[r²SCAN] Cu2SrAs2 (P-3m1, trigonal), sulfur-for-arsenic substitution, 16.7% S substitution: lattice parameter a = 4.078 Å, lattice parameter c = 7.061 Å, average bond length at the dopant site (4 nearest neighbors) = 2.459 Å, ΔV/V (per-atom volumes) = -1.376 %
[GGA-PBEsol] Sn2Si3C2Ge3(11-20) surface (R3m, rhombohedral), slab thickness = 5.6 Å: D(E) averaged from about 0.2 eV below to about 0.2 eV above EF = 0.331 states/eV per atom
[GGA-PBEsol] TaZrSi4(110) surface (F222, orthorhombic), slab thickness = 8.5 Å: D(E) averaged from about 0.2 eV below to about 0.2 eV above EF = 0.504 states/eV per atom
[AM05] CaI2 (Pnnm, orthorhombic), neutral hydrogen in an interstitial position, 24-atom simulation cell: total spin magnetic moment of the cell = 1 μB, largest local spin magnetic moment μ_spin = 0.476 μB
[GGA-PBEsol] hexagonal close-packed Ru(0001) surface, slab thickness = 8.5 Å: mean nearest-neighbour distance = 2.568 Å, vertical distance between the film's topmost and bottommost nuclei = 6.225 Å, smallest interatomic separation = 2.568 Å
[MACE-MPA-0 (machine-learned potential)] AlGaInAs3 (P3m1, trigonal): formation energy per atom = -0.34 eV/atom
[PET-MAD-S 1.6 (machine-learned potential)] Ga2Al3P4As (Cm), (010) surface, 5.8 Å film: E_surf = 0.97 J/m2
[SevenNet-0 (machine-learned potential)] ZrHfCN (P4/mmm, tetragonal): G_VRH = 128.0 GPa, VRH Young's modulus = 328.2 GPa, c11 = 409.9 GPa, c12 = 206.6 GPa, c13 = 131.4 GPa, c33 = 506.1 GPa
[LDA] NbWS2Se2 (P3m1), neutral Nb-on-W antisite, 24-atom cell (remark: doubtful): D(E) averaged from about 0.4 eV below to about 0.4 eV above EF = 0.510 states/eV per atom
[GGA-PBEsol] cubic perovskite NbBaO3 (Pm-3m, cubic), neutral barium vacancy, 40-atom simulation cell (remark: doubtful): D(E) averaged from about 0.4 eV below to about 0.4 eV above EF = 0.224 states/eV per atom
[SCAN] Nb6AlIn (Pm-3) (remark: doubtful: it includes the strain energy of another functional's geometry): enthalpy of mixing ΔH_mix from the Pm-3n end members Nb3Al and Nb3In = -2.293 meV per atom
[optB88-vdW] Cu2BaAs2, (101)-oriented film, ~8 Å thick, indexed on the ordered crystal's axes: work function = 4.61 eV